First-principles data

r2SCAN on r2SCAN+rVV10 geometries run on hydroxylated monoclinic ZrO2(-111), with 4.5 bridging OH per nm², surface Zr atom (bonded to 6 O, and to Cl of the adsorbate; 1.5 Å below the adsorbate-free surface's top heavy atom) beside reacted SiH2Cl2 (split into SiH2 (on O) and 2 × Cl (on Zr)), coverage 0.75 per nm² (remark: other products may be lower) finished: Bader atomic charge q(Zr) in the electronic ground state = 2.63 e, Bader charge on core-ionised Zr, counting the hole's positive charge = 2.67 e